Simulation summary

Zn3Al6SiP4Se8 [P2] / r²SCAN / modulus of rigidity 35 GPa / tensile modulus 87 GPa